Within r²SCAN+SOC, holes in Lu2Ba3O6 [I4/mmm, no. 139] is found to have a S (300 K, doping 1e+18 cm⁻³) of 671 μV K⁻¹, a S (300 K, doping 1e+19 cm⁻³) of 473 μV K⁻¹, a S (300 K, doping 1e+20 cm⁻³) of 276 μV K⁻¹ and a S (300 K, doping 1e+21 cm⁻³) of 101 μV K⁻¹.